First-principles data

According to optPBE-vdW, Cu2Rh2Zn3 (space group R-3m) has a DOS within ~0.4 eV of E_F of 0.484 states/eV per atom. According to HSE06, a neutral Y vacancy (VY) in Mg3Pd4Y (space group P4/mmm) (32-atom cell) has a DOS within ~0.4 eV of E_F of 0.299 states/eV per atom. At the HSE06 level, AlTi2W (space group P4/mmm) shows a DOS within ~0.4 eV of E_F of 0.433 states/eV per atom. According to r²SCAN, Al4La2Pd3Pt (space group P-4m2) has a DOS within ~0.4 eV of E_F of 0.689 states/eV per atom.